DFT results

r²SCAN gives Na5YO4 (space group Immm) a maximum directional lattice thermal conductivity at 300 K from the Boltzmann transport equation with r2SCAN of 7.01 W m⁻¹ K⁻¹, a cutoff MFP giving half of the total lattice thermal conductivity at 300 K by the BTE with the r2SCAN meta-GGA of 20.8 nm, an average LTC at 300 K excluding isotope scattering, from r2SCAN Boltzmann transport calculations of 4.64 W m⁻¹ K⁻¹ and a four-phonon scattering fraction for heat-carrying modes at 300 K from the Boltzmann transport equation with r2SCAN of 8 %.
r²SCAN gives P2Rb2Sn (space group Ibam, No. 72) (temperature: 300) a maximum directional lattice thermal conductivity at 300 K from the Boltzmann transport equation with r2SCAN of 1.58 W m⁻¹ K⁻¹, a lattice contribution to the thermal conductivity along the least conducting axis at 300 K, calculated by solving the BTE with the r²SCAN functional of 0.52 W m⁻¹ K⁻¹, a lattice thermal conductivity anisotropy ratio κ_max/κ_min at 300 K (BTE, r2SCAN) of 3.02, an average LTC at 300 K excluding isotope scattering, from r2SCAN Boltzmann transport calculations of 0.94 W m⁻¹ K⁻¹, a mean relative spectral width of the phonon modes at 300 K from Boltzmann transport theory at the r²SCAN level of 4.2 % and a ratio of coherence conductivity κc to total lattice thermal conductivity κL at 300 K (BTE with the r2SCAN functional) of 12 %.
r²SCAN gives BiLaS3 (space group P21/m, No. 11) (temperature: 300) a maximum directional lattice thermal conductivity at 300 K from the Boltzmann transport equation with r2SCAN of 2.31 W m⁻¹ K⁻¹, an average LTC at 300 K excluding isotope scattering, from r2SCAN Boltzmann transport calculations of 1.53 W m⁻¹ K⁻¹, a mean relative phonon linewidth at 300 K (r2SCAN) of 3.3 %, an off-diagonal share of κ_lat at 300 K with the r2SCAN meta-GGA of 17 %, a four-phonon scattering fraction for heat-carrying modes at 300 K from the Boltzmann transport equation with r2SCAN of 8 % and a cutoff MFP giving half of the total lattice thermal conductivity at 300 K by the BTE with the r2SCAN meta-GGA of 18.4 nm.
r²SCAN predicts that PbTeO3 (space group P41) (temperature: 300) has a maximum directional lattice thermal conductivity at 300 K from the Boltzmann transport equation with r2SCAN of 0.80 W m⁻¹ K⁻¹, a lattice contribution to the thermal conductivity along the least conducting axis at 300 K, calculated by solving the BTE with the r²SCAN functional of 0.64 W m⁻¹ K⁻¹, a lattice thermal conductivity anisotropy ratio κ_max/κ_min at 300 K (BTE, r2SCAN) of 1.26, an average LTC at 300 K excluding isotope scattering, from r2SCAN Boltzmann transport calculations of 0.69 W m⁻¹ K⁻¹, a mean relative phonon linewidth at 300 K (r2SCAN) of 7.2 % and an off-diagonal share of κ_lat at 300 K with the r2SCAN meta-GGA of 43 %.